First-principles data

[r²SCAN+rVV10] Ba3TeF4 (P4/mmm): formation energy = -3.71 eV per atom